DFT results

At the r2SCAN+SOC level, TiPtAl (P63/mmc) shows a density of states within about 0.2 eV of the Fermi level of 0.615 states/eV per atom.

At the rVV10 level, HfCo$_{2}$Au (P4/mmm) shows a volume of 14.7 Å³/atom.